DFT results

1. Pr-Rh-Pb compound PrRh₂Pb [#51]: r2SCAN meta-GGA (remark: 4f moments left out) magnetic moment 0.0 μB per atom
2. Ni-Cu compound Ni₅Cu₃ [#166]: r2SCAN meta-GGA magnetic moment 0.3 μB per atom
3. Pb₂Cu₂La₂CaAs₄ [#164]: r2SCAN meta-GGA magnetic moment 0.0 μB per atom
4. BaCu2In5 [Immm]: r2SCAN meta-GGA magnetic moment 0.0 μB per atom
5. barium copper oxide Ba₈Cu₈O₁₉ [#1]: r2SCAN meta-GGA (remark: the magnetic order is undecided) magnetic moment 0.1 μB per atom
6. Co-Pt compound Co₇Pt [#187]: r2SCAN meta-GGA magnetic moment 1.6 μB per atom
7. barium strontium oxide Ba₃SrO₄ [#221]: HSE06 hybrid DFT magnetic moment 0.0 μB per atom
8. Ca2MgZn3 [R-3m]: r2SCAN+rVV10 magnetic moment 0.0 μB per atom
9. In₇MgSi₄F₂₄ [#215]: PBE0 magnetic moment 0.0 μB per atom
10. lead scandium oxide PbSc₂O₂ [#139]: r2SCAN+rVV10 magnetic moment 0.0 μB per atom
11. vanadium molybdenum fluoride VMo₇F₄₈ [#71]: HSE06+D3 (remark: the magnetic order is undecided) magnetic moment 0.0 μB per atom
12. HfWO4 [Cmmm]: r2SCAN meta-GGA (remark: the magnetic order is undecided) magnetic moment 0.3 μB per atom
13. Ta-Zn compound TaZn₃ [#221]: r2SCAN meta-GGA magnetic moment 0.0 μB per atom
14. barium lead titanium oxide BaPbTi₂O₆ [#25]: HSE06 hybrid DFT magnetic moment 0.0 μB per atom
15. Mn-Pt-Al compound MnPt₂Al₄ [#123]: r2SCAN meta-GGA magnetic moment 0.5 μB per atom
16. magnesium aluminum germanide MgAl₂Ge₂ [#164]: r2SCAN meta-GGA magnetic moment 0.0 μB per atom